Calculated properties

Task: estimate the r2SCAN shifted to the HSE06 gap result for NaAgBe2Cl6 (space group #15).
Answer: refractive index n (λ → ∞) 1.72, high-frequency dielectric constant 2.95, real part of the complex refractive index at 589 nm 1.74, long-wavelength birefringence 0.017, birefringence at a wavelength of 589 nm 0.019 and Abbe value 49

Task: estimate the r2SCAN+rVV10 result for KGaGeTe3 (space group #63).
Answer: D(E_F) 0.019 per eV per atom

Task: estimate the r2SCAN+rVV10 result for Hg2ReF6 (space group #162).
Answer: main component V_zz of the EFG tensor at Re -25.9 ×10²¹ V/m², asymmetry parameter η of the Re EFG tensor 0.03, Re quadrupolar coupling magnitude 1216 MHz, highest pure quadrupole resonance frequency of rhenium 365 MHz, main component V_zz of the EFG tensor at F 10.9 ×10²¹ V/m² and asymmetry parameter η of the F EFG tensor 0.02

Task: estimate the DFT-r2SCAN result for Ca5PtGa2 (space group I4/mcm).
Answer: main component V_zz of the EFG tensor at Ga 6.03 ×10²¹ V/m², asymmetry parameter η of the Ga EFG tensor 0.27, Ga quadrupolar coupling magnitude 24.9 MHz and highest pure quadrupole resonance frequency of gallium 12.6 MHz

Q: What does DFT-r2SCAN give for Zr3RuS6 (space group #148)?
A: The ρλ along the worst axis is 43.2 ×10⁻¹⁶ Ω m².

Task: estimate the DFT-r2SCAN result for Ir9In5B4 (space group #189).
Answer: electronic density of states N(E_F) with SO coupling 0.35 per eV per atom

Q: What does DFT-r2SCAN give for RbK2IF8 (space group #119)?
A: The F 2p orbital occupancy per atom is 5.6 and the occupied F 2p band centre relative to the VBM is -2.11 eV.

Q: What does DFT-r2SCAN give for V4GaAl (space group #65)?
A: The E_form is -0.23 eV/atom.

Q: What does r2SCAN+rVV10 give for PtI3Br (space group #9)?
A: The average volume per atom is 32.9 Å3/atom.

Q: What does r2SCAN+U give for FePaAsO5 (space group #15)?
A: The shortest As–O bond length is 1.73 Å, the shortest Fe–O bond length is 1.93 Å and the shortest Pa–O bond length is 2.16 Å.

Task: estimate the r2SCAN+rVV10 result for Rb3YAc2Se6 (space group C2/m).
Answer: average atomic basin volume of rubidium from Bader analysis 29.3 Å^3, average atomic basin volume of yttrium from Bader analysis 15.9 Å^3, average atomic basin volume of actinium from Bader analysis 26.0 Å^3 and average atomic basin volume of selenium from Bader analysis 42.0 Å^3

Q: What does DFT-r2SCAN give for Mg3Cu2Ga3 (space group #63)?
A: The D(E_F) is 0.31 per eV per atom.

Q: What does DFT-r2SCAN give for Ag2ZnGa (space group P4/mmm)?
A: The ε_1 at 633 nm is -21 and the dielectric loss factor ε″ at 633 nm wavelength is 22.

Q: What does r2SCAN+U give for Mg4Mo2O9 (space group #15)?
A: The shortest Mo–O bond length is 1.82 Å and the shortest Mg–O bond length is 2.01 Å.

Q: What does DFT-HSE06 give for Ba2CoO4 (space group P21/c)?
A: The calculated bandgap energy is 3.08 eV.

Task: estimate the DFT-r2SCAN result for TaNi2B2 (space group #36).
Answer: E_form -0.54 eV/atom

Task: estimate the DFT-r2SCAN result for Ca5Pt2Au (space group I4/mcm).
Answer: absorptive part of the interband relative permittivity at 0.5 eV 53, absorptive part of the interband relative permittivity at 0.75 eV 32, absorptive part of the interband relative permittivity at 1 eV 29, absorptive part of the interband relative permittivity at 1.25 eV 22, absorptive part of the interband relative permittivity at 1.5 eV 18 and absorptive part of the interband relative permittivity at 2 eV 13

Q: What does r2SCAN+U give for CaCu3O4 (space group #65)?
A: The main component V_zz of the EFG tensor at Ca is -0.82 ×10²¹ V/m², the asymmetry parameter η of the Ca EFG tensor is 0.07, the Ca quadrupolar coupling magnitude is 0.809 MHz, the highest pure quadrupole resonance frequency of calcium is 0.173 MHz, the main component V_zz of the EFG tensor at O is 7.59 ×10²¹ V/m² and the asymmetry parameter η of the O EFG tensor is 0.90.

Task: estimate the DFT-r2SCAN result for Mn5Co6Si (space group Immm).
Answer: fractional change in magnetic moment per fractional change in volume 0.25 and bulk modulus B 214 GPa

Task: estimate the DFT-r2SCAN result for MgTaCoRu (space group #216).
Answer: reflectance trough wavelength 490 nm and reflectivity at the bottom of the spectral dip 47 %

Q: What does DFT-HSE06 give for Ba3CoScO6 (space group #167)?
A: The calculated bandgap energy is 4.45 eV.

Task: estimate the DFT-r2SCAN result for ErV6Sn6 (space group P6/mmm).
Answer: ρλ along the worst axis 53.0 ×10⁻¹⁶ Ω m²

Q: What does r2SCAN+rVV10 give for AgIn2AsS2 (space group #119)?
A: The elastic stiffness constant C11 is 97.4 GPa, the elastic stiffness constant C12 is 35.9 GPa, the elastic stiffness constant C13 is 52.7 GPa, the elastic stiffness constant C33 is 73.6 GPa, the elastic stiffness constant C44 is 19.9 GPa and the elastic stiffness constant C66 is 10.8 GPa.

Task: estimate the DFT-r2SCAN result for LaMgZn2 (space group #194).
Answer: main component V_zz of the EFG tensor at La 2.49 ×10²¹ V/m², asymmetry parameter η of the La EFG tensor 0.00, La quadrupolar coupling magnitude 12.4 MHz, highest pure quadrupole resonance frequency of lanthanum 2.65 MHz, main component V_zz of the EFG tensor at Mg 1.36 ×10²¹ V/m² and asymmetry parameter η of the Mg EFG tensor 0.00

Q: What does r2SCAN+rVV10 give for AsSe (space group P-3m1)?
A: The ⟨q_Bader⟩(As) is 0.41 e and the ⟨q_Bader⟩(Se) is -0.41 e.

Task: estimate the r2SCAN+rVV10 result for Ba4SrCl10 (space group #87).
Answer: main component V_zz of the EFG tensor at Ba 0.70 ×10²¹ V/m², asymmetry parameter η of the Ba EFG tensor 0.85, Ba quadrupolar coupling magnitude 4.01 MHz, highest pure quadrupole resonance frequency of barium 2.24 MHz, main component V_zz of the EFG tensor at Sr 0.018 ×10²¹ V/m² and asymmetry parameter η of the Sr EFG tensor 0.00

Task: estimate the DFT-HSE06 result for SrF (space group P4/nmm).
Answer: calculated bandgap energy 0.00 eV

Task: estimate the r2SCAN+rVV10 result for Rb3Y2PuTe6 (space group #12).
Answer: electron density-of-states effective mass 11 mₑ, effective conduction band density of states (300 K) 9.5e+20 cm^-3, spacing of the two lowest conduction bands in the spin channel of the CBM 0.00 eV, hole eff. mass 4.1 mₑ, m_h* (DOS) 2.8 mₑ and N_V (300 K) 1.2e+20 cm^-3

Task: estimate the DFT-r2SCAN result for CaLaPd8B2 (space group P6/mmm).
Answer: intraband plasma frequency 3.64 eV, rms Fermi velocity ⟨v_F²⟩^(1/2) 6.15 ×10⁵ m/s, ρλ 24.1 ×10⁻¹⁶ Ω m², ω_p,min 2.61 eV, largest principal plasma frequency 5.10 eV and ρλ product along the best axis 12.9 ×10⁻¹⁶ Ω m²

Task: estimate the DFT-r2SCAN result for LaRh3PtB (space group #191).
Answer: average atomic basin volume of lanthanum from Bader analysis 19.6 Å^3, average atomic basin volume of rhodium from Bader analysis 16.3 Å^3, average atomic basin volume of platinum from Bader analysis 19.7 Å^3 and average atomic basin volume of boron from Bader analysis 7.0 Å^3

Q: What does r2SCAN+rVV10 give for Cr(N2H5)2(SO4)2 (space group #2)?
A: The elastic stiffness constant C45 is 0.1 GPa, the elastic stiffness constant C46 is 2.3 GPa and the elastic stiffness constant C56 is 4.3 GPa.

Q: What does DFT-r2SCAN give for the 119Sn Mössbauer spectrum of Ba2InSn3 (space group #69)?
A: The site-averaged isomer shift δ_IS (CaSnO3 or SnO2 reference) is 2.14 mm/s.